DFT results

Hf2CoNi2PtSi4 in Cm / DFT-PBE / net spin moment 0.07 μB per atom
hexagonal VSi2 (0001), d_slab = 8.4 Å / DFT (LDA) / net spin moment 0.16 μB per atom
Fe2Co (100) in Fmmm, No. 69, d_slab = 7.0 Å / DFT-PBEsol / net spin moment 2.36 μB per atom
NdMn2Si2 (100) in I4/mmm, No. 139, d_slab = 3.9 Å / DFT-PBEsol / net spin moment 1.85 μB per atom
L12 Ni3Ga / DFT-PBEsol / net spin moment 0.18 μB per atom; vs observed: Ni3Ga (Pm-3m): saturation moment per atom 0.029 μB (doped with 0.1 at.% Fe; printed per Fe atom, magnetization)
CrTaO4 (010) in Cmmm, No. 65, d_slab = 13.1 Å / DFT-PBE / net spin moment 0.50 μB per atom
2H-BaMnO3 in P6_3/mmc, No. 194 / DFT-r2SCAN / net spin moment 0.60 μB per atom
NiCu (110) in C2/m, No. 12, d_slab = 4.7 Å / WC / net spin moment 0.23 μB per atom